Calculated properties

With HSE06, we obtain for GeSbSe2Br in R-3m a computed least direct gap of 0.94 eV.

With r2SCANh, we obtain for Li2MgHf2N4 in R-3m a computed least direct gap of 3.55 eV, a computed band gap with spin-orbit coupling of 2.53 eV, a density of 7.98 g/cm³ and an energy above competing phases of 9 meV/atom.

With HSE06, we obtain for ZnBe3Te4 in P-43m a computed least direct gap of 2.71 eV and a computed band gap with spin-orbit coupling of 2.40 eV.

With HSE06, we obtain for AgCuSb2S4 in P21/m a computed least direct gap of 1.69 eV.

With HSE06, we obtain for KNaBaO2 in P2_1/m a computed least direct gap of 4.19 eV.

Calculations on TlF3·H2O in Cm with HSE06 yield a computed least direct gap of 4.50 eV.

With HSE06, we obtain for Be7Al2P2S4Cl6 in C222 a computed least direct gap of 4.01 eV.

Calculations on MnFeH4 in P1 with HSE06 yield a computed least direct gap of 3.03 eV.